Niobium on the molybdenum site in MoCoSi (F-43m, no. 216) (1 in 8) was studied in DFT-PBEsol, where its substitution energy E_sub equals -1.28 eV.
Within DFT-PBE, cadmium on the gallium site in Heusler Co2MnGa (Fm-3m, no. 225) (1 in 8) (remark: doubtful) is found to have an average DOS within approximately ±0.4 eV of the Fermi level of 0.708 states/eV per atom and a near-EF spin polarization of 48.70 %.
An isolated sheet of Hf2TiS6 (C2/m, no. 12) (2 layers) was studied in PBE+D3(BJ), where its electron affinity χ equals 5.60 eV.
Within DFT-PBEsol, the neutral oxygen vacancy in ordered Mg0.5Zn0.5O (P-4m2, no. 115) (32-atom cell) is found to have a mean outward displacement of first-shell atoms from the defect site of -0.100 Å and a maximum displacement of a host atom from its unrelaxed position of 0.238 Å.
The neutral antimony vacancy in pyrargyrite (Ag3SbS3) (28-atom cell) was studied in PBEsol+D3(BJ) (remark: doubtful), where its net μ_spin per cell equals 0.166 Bohr magnetons and its maximum local spin moment equals 0.026 Bohr magnetons.
HfNb2Zr3C3N3 (P31m, no. 157) was studied in DFT-PBE, where its a-axis length equals 5.495 Å, its lattice parameter c equals 5.488 Å, its crystal density equals 8.286 g/cm³, its mean NN distance equals 2.254 Å and its closest atom–atom distance equals 2.215 Å.
Within r2SCAN+D3(BJ), WSSe (P-3m1, no. 164) is found to have an electron effective mass of 0.53 m_e.
Within PET-OMat-S (machine-learned potential), a neutral Si-on-Ti antisite (site 2 of 2) in ZrTi3Si8 (C222) (24-atom cell, from the pure elements) is found to have a defect formation energy of 4.10 eV.
In2Te5 (Cmc2_1, no. 36) was studied in HSE06@PBE, where its theoretical smallest direct gap equals 1.275 eV.
The (100) facet of D022 ZrAl3 (5.9 Å film) was studied in DFT (LDA), where its average DOS within approximately ±0.2 eV of the Fermi level equals 0.658 states/eV per atom.
IrCo3Si4 (R3) was studied in DFT-PBEsol, where its a-axis length equals 6.342 Å and its lattice parameter c equals 7.794 Å.
Within DFT-PBEsol, the (11-20) facet of B2AsSb (P3m1, no. 156) (3.6 Å film) is found to have an E_vac − E_VBM of 5.25 eV.
The (001) surface of ε-FeSi (P213) (11.1 Å film) was studied in DFT-r2SCAN (remark: doubtful), where its WF equals 4.61 eV.
Within DFT-PBEsol, neutral tin on the germanium site (site 2 of 9) in ordered Sn0.25Ge0.75 (Cm, no. 8) (24-atom cell) is found to have an average DOS within approximately ±0.4 eV of the Fermi level of 0.098 states/eV per atom.
A sheet of alpha-GeSe (Pnma) (5 layers) was studied in rev-vdW-DF2, where its mean NN distance equals 2.574 Å, its geometric thickness (center to center of the outermost atoms) equals 24.68 Å and its average interlayer distance d equals 5.515 Å.
Within DFT-r2SCAN, a neutral N vacancy (site 3 of 3) in AlSc4N5 (R-3m) (40-atom cell) is found to have a mean outward displacement of first-shell atoms from the defect site of 0.060 Å and a maximum displacement of a host atom from its unrelaxed position of 0.062 Å.